indium orthoniobate (InNbO4) (space group P2/c), oxygen 1s core state, reference: IrO2, in space group 136
functional: r2SCAN meta-GGA
binding energy below the valence band edge: 527.76 eV
core-level ΔE_b: -2.24 eV
initial-state term of the binding energy shift ΔE_B: -3.52 eV
final-state screening contribution to the chemical shift: 1.28 eV

As2Fe2K2O9 (space group Pnma)
functional: r2SCAN+U
remark: without LO-TO splitting
highest Γ-point phonon frequency: 945 1/cm

yttrium borohydride monoammoniate (Y(NH3)(BH4)3) (space group Cmc21), electron transport
functional: HSE06 + SOC
Seebeck coefficient α for a doping density of 1e+18/cm³ at 300 K: -557 μV K⁻¹
Seebeck coefficient α for a doping density of 1e+19/cm³ at 300 K: -360 μV K⁻¹
Seebeck coefficient α for a doping density of 1e+20/cm³ at 300 K: -174 μV K⁻¹
Seebeck coefficient α for a doping density of 1e+21/cm³ at 300 K: -32 μV K⁻¹

PdPtS2 (space group Pmna)
functional: r2SCAN meta-GGA
per-axis rms displacement of Pd atoms from equilibrium at 0 K: 0.037 Å
per-axis rms displacement of Pt atoms from equilibrium at 0 K: 0.031 Å
per-axis rms displacement of S atoms from equilibrium at 0 K: 0.043 Å

LiNbO2 (space group R3m)
functional: r2SCAN meta-GGA
highest longitudinal piezoelectric constant e: 0.97 C/m2
max. longitudinal piezo coefficient d: 14.3 pC/N
maximum shear piezoelectric coefficient d: 33.3 pC/N
hydrostatic piezoelectric strain coefficient (magnitude): 0.8 pC/N
effective g_33 along the optimum direction: 96.7 mV m/N
max. thickness-mode k²: 2.7 %

BiScSe3 (space group P21/m), absolute temperature 600 K
functional: r2SCAN+rVV10
median group velocity of heat-carrying phonons along the direction of lowest thermal conductivity: 1.0 km/s
median lifetime of the phonons responsible for heat conduction along the hardest heat-flow direction: 16 ps

monazite-type neodymium orthoarsenate
functional: r2SCAN meta-GGA
frequency of the highest polar LO mode: 921 1/cm

B27 hafnium monoboride
functional: r2SCAN meta-GGA
dω_max/dP: 4.0 cm-1/GPa
Grüneisen parameter γ_i of the highest-wavenumber mode: 1.25
minimum mode Grüneisen parameter for frequencies at or above 50 cm-1: 1.1
bulk modulus (K): 202 GPa